DFT results

Calculations on interstitial O near the interface of amorphous La2O3 on amorphous SiO2 (2.7 Å into the amorphous La2O3 from interface 1, bonded to 2 La + 1 O at charge 0, bonded to 3 La + 1 Si at charge -2) with DFT-HSE06 (remark: one site in one model; a metastable level; this method missed its lab check) yield a transition level above valence band of amorphous La2O3 (0/-1) of 1.93 eV, a transition level below conduction band of amorphous La2O3 (0/-1) of 2.80 eV, a transition level above valence band of amorphous SiO2 (0/-1) of 4.03 eV and a transition level below conduction band of amorphous SiO2 (0/-1) of 3.45 eV.